Computed values

compound	symmetry	case	experimental value	functional	remark	result
orthorhombic Zr2SrBaO6	Imm2, No. 44	-	-	GGA-PBEsol	doubtful	cell parameter a 5.858 Å; unit-cell parameter b 8.238 Å; lattice parameter c 5.875 Å
Be4PdZn	F-43m	-	-	GGA-PBE	-	cell parameter a 6.187 Å
Ga4Se3S	-	lead substituting for gallium (Pb_{Ga}) (site 4 of 4) in a sheet, 1/16 substitution	-	SCAN	doubtful	workfunction 4.6 eV
Ta2N	I41/amd	(110) surface, 4.6 Å film	-	DFT-LDA	doubtful: it includes the strain energy of another functional's geometry	surface formation energy 3.6 J/m2
orthorhombic HfGeO4	Cmmm, No. 65	(100) surface plane, 9.7 Å thin film	-	GGA-PBEsol	-	surface formation energy 1.1 J/m2
AgCuPO4	P21/c	neutral Cu vacancy, 28-atom cell, from the pure elements	-	PET-OMat-S (machine-learned potential)	-	ΔE_f 1.7 eV
trirutile Ta2MgO6	-	(001) surface plane, 18.4 Å thin film	-	GGA-PBEsol	-	EA 4.8 eV
rhombohedral TaHfSi2	R-3m, No. 166	neutral hafnium monovacancy (V_{Hf}), supercell size: 28 atoms	-	GGA-PBEsol	-	density of states within about 0.4 eV of the Fermi energy 0.545 states/eV per atom
2H-SiC	-	phosphorus substituting for carbon (P_{C}), 1/24 substitution	undoped SiC (2H, P63mc): band gap = 3.2 eV	PBE0	-	calculated maximum gap around the Fermi energy 3.031 eV; calculated gap between the highest occupied and lowest unoccupied levels 0.000 eV
tetragonal V2ON	P4/mmm, No. 123	-	-	DFT-LDA	-	density of states within about 0.4 eV of the Fermi energy 0.926 states/eV per atom; ΔH_mix relative to VO (Fm-3m) and VN (Fm-3m) -14.80 meV/atom
HfTiSi4	F222	(110) surface, 6.4 Å film	-	GGA-PBE	-	density of states within about 0.2 eV of the Fermi energy 0.470 states/eV per atom
tetragonal NiPd2RuGe2	P-4m2, No. 115	(001) surface plane, 6.4 Å thin film	-	r²SCAN	-	calculated VBM–CBM gap 0.0 eV
monoclinic InScYN3	C2/m, No. 12	(100) surface plane, 4.9 Å thin film	-	GGA-PBEsol	-	surface formation energy 2.7 J/m2
orthorhombic Cd3SeS2	Imm2, No. 44	-	-	DFT-LDA	-	volume per atom 25 A^3/atom
BiSb3S2Te4	Cm	(010) surface, 6.3 Å film	-	DFT-LDA	doubtful: the cells may differ in a second way, such as a distortion that only some of them made, so their differences needn't come from the stated change	workfunction 4.6 eV
monoclinic Al4Ni3	C2/m, No. 12	(001) surface plane, 18.6 Å thin film	-	DFT-LDA	doubtful: it includes the strain energy of another functional's geometry	surface formation energy 2.4 J/m2